Computed values

substrate-free ZrO<sub>2</sub> film with a thickness of 8 cation layers, cut parallel to the (101) plane of the polar Pca21 crystal, P<sub>s</sub> along c, 1 × (F⁻ on the + face, H⁺ on the − face) adsorbed per cell of area 37 Å² by HSE06 on r2SCAN+rVV10 geometries (remark: not checked against measurements) → surface energy (mean of both faces, relative to the crystal and free HF at 0 K) 1.04 J/m2, energy relative to the bulk monoclinic (P21/c) phase and free HF at 0 K 363.9 meV per cation, energy of the crystal that it was cut from relative to the bulk monoclinic (P21/c) phase 62.7 meV per cation, energy change from the bare film (per pair of charges put on the faces, taking up HF, negative if favorable) -3.410 eV
free-standing (010) slab of monoclinic (P21/c) HfO<sub>2</sub> with 6 cation layers, with 4 adsorbed H<sub>2</sub>O per face in a 26 Å² surface unit cell by HSE06 on r2SCAN+rVV10 geometries (remark: the same calculation in r2SCAN+rVV10 missed its lab check) → surface energy (mean of both faces, relative to the crystal and free H2O at 0 K) -0.80 J/m2, energy change from the bare film (per H2O taken up, negative if favorable) -0.919 eV